Formula	Symmetry	Functional	Theoretical energy band gap [eV]
SrSiF6	R-3	PBEsol	7.23